DFT results

compound	space group	case	theory	remark	result
CuHg2GaSe4	I-42m	Cd substituting for Hg, 1 in 8	DFT (PBEsol)	-	ΔE_sub -0.7 eV
CaScSb	P4/nmm	neutral Sc vacancy, 24-atom cell, from the pure elements	r²SCAN+SOC	doubtful: it includes the strain energy of another functional's geometry	ΔE_f 1.1 eV